InN3Ti4 (space group P6_3/mmc) by r²SCAN → occupation n_5s per In atom 1.1, barycentre of the filled part of the In 5s band referenced to the Fermi energy -6.02 eV, occupation n_5p per In atom 2.3, barycentre of the filled part of the In 5p band referenced to the Fermi energy -3.40 eV, occupation n_3d per Ti atom 2.6, barycentre of the filled part of the Ti 3d band referenced to the Fermi energy -3.16 eV
Ba4Bi3CuO12 (space group I4/mmm) by r2SCAN+U → volume 15.3 Å³ per atom
Ca4Al6O12Te (space group I-43m) by r²SCAN → Vzz at the Te nucleus 0.00 ×10²¹ V/m²
InPd12Y4 (space group Im-3m) by r²SCAN → g(EF) 0.17 per eV per atom
BaGe2In2Sr (space group P-3m1) by r²SCAN (remark: metallic, and in good metals electrons carry most of the heat) → Pugh's ratio B/G 1.36, longitudinal wave speed cL 3.84 km s⁻¹, transverse speed of sound 2.34 km s⁻¹, average sound velocity 2.58 km s⁻¹, ΘD 247 K, κL,min 0.49 W/m-K
K3O4Pd2 (space group Cmcm) by r²SCAN → Curie point Tc 37 K, magnetic transition temperature (MFA) 190 K, Weiss temperature 174 K, energy span of the magnon dispersion 395 meV
AlBaBi2Li (space group I-4m2) by r2SCAN+rVV10 shifted to the HSE06 gap → calculated blueshift of the absorption onset from the bandgap 0.09 eV, absorption threshold for vertical transitions at α = 10 μm⁻¹ 1.30 eV, direct optical absorption coefficient α at λ = 589 nm 28 per μm, ideal solar cell efficiency for a 0.5 μm thick absorber with direct absorption only 5.0 %
Co2RhTi5Zr2 (space group P4/mbm) by r²SCAN → average interband contribution to Im(ε) in the 800–2500 nm range 50